DFT results

Li2AgF6 in Cmmm by SevenNet-0 (machine-learned potential) (remark: without LO-TO splitting) → ω_max(Γ) 441 cm-1
Pb3CdSn2S6 in Cmmm by DFT-LDA → N(E) within ~0.4 eV of EF 0.051 states/eV per atom
silver(II) oxide in P42/mmc by SevenNet-l3i5 (machine-learned potential) → G_VRH 9.18 GPa, Young's modulus (Voigt–Reuss–Hill average) 26.79 GPa, second-order elastic constant C11 115.8 GPa, second-order elastic constant C12 84.54 GPa, second-order elastic constant C13 107.6 GPa, second-order elastic constant C33 200.3 GPa
Mo3ReS4Te4 in Pm, external pressure of 1 GPa by rev-vdW-DF2 → N(E) within ~0.4 eV of EF 0.359 states/eV per atom
ordered AlP0.4As0.6 in I-4m2, under uniaxial strain of +1% in the [100] direction by MACE-MPA-0 (machine-learned potential) → V/N 22.3 Å³/atom
ilmenite-type MnSnO3 in R-3, +0.75% shear strain between [11-20] and [0001] by GGA-PBEsol (remark: not the ground state) → average nearest-neighbor distance ⟨dNN⟩ 2.064 Å, shortest O–X distance (X in the first shell) 2.058 Å, longest center-to-vertex distance in the O coordination polyhedron 2.331 Å
BaFe2TiO6 in R3, under uniaxial strain of +2% in the [0001] direction by PET-OMat-S (machine-learned potential) → strain energy per atom 2.676 meV/atom, tension-positive uniaxial stress 3.405 GPa
K2AuAs in Cmcm, +2% biaxial strain in the (001) plane by GGA-PBE → V/N 31.2 Å³/atom
InGaAl2N4 in P-6m2, external pressure of 8 GPa by r2SCAN+D3(BJ)-ATM+SOC → computed smallest direct gap 2.447 eV
Ca2VN3 in C2/c, external pressure of 2 GPa by GGA-PBEsol → lowest zone-center optical phonon frequency (negative if imaginary) 78.63 cm-1, average high-frequency dielectric constant 7.123, direction-averaged n(0) 2.669
HfSnO4 in P4/mmm, external pressure of 4 GPa by HSE06@PBE → computed bandgap energy 2.49 eV
ordered GaSe0.75S0.25 in P-6m2 by HSE06@PBE → computed bandgap energy 1.50 eV
VHfSSe3 in P3m1 by PBE+D3(BJ) → magnetic moment 0.17 μ_B/atom
TiAl2 in Cmmm, +5.4% shear deformation between [010] and [100] by r2SCAN meta-GGA → N(E) within ~0.2 eV of EF 0.393 states/eV per atom, strain energy per atom 12.74 meV/atom, shear stress 4.867 GPa
SnSSe in Cm by r2SCAN+D3(BJ) → directionally averaged hole effective mass (harmonic mean) 0.452 mₑ
rock salt lead telluride by GGA-PBEsol → computed bandgap energy 0.65 eV [measured: band gap = 0.32 eV (direct)]